## CaLaMgO6Ta [P2_1]
r2SCAN results
elastic shear modulus: 83 GPa
Young's modulus E: 211 GPa

## CdSe4Ti2 [C2/m]
r2SCAN results
elastic shear modulus: 27 GPa
Young's modulus E: 71 GPa